First-principles data

3C-silicon carbide, point defect Si(i), M_tot = 0 μ_B at q = +4, M_tot = 1 μ_B at q = +3
functional: HISS
remark: such values missed their lab check
emission bandwidth at 0 K for electron capture by a center of charge +4: 0.27 eV
emission bandwidth at 0 K for hole capture by a center of charge +3: 0.30 eV

C [Fd-3m], Cd on C's site, net spin 3 μB at charge +1 and 2 μB at charge 0
functional: r2SCAN
remark: such values missed their lab check
emission bandwidth at 0 K for hole capture by a center of charge 0: 0.21 eV

monoclinic HfO2 [P21/c], Nb on Hf's site next to Si on Hf's site, net spin 0 μB at charge +1 and 1 μB at charge 0
functional: HSE06
remark: such values missed their lab check
emission bandwidth at 0 K for electron capture by a center of charge +1: 0.55 eV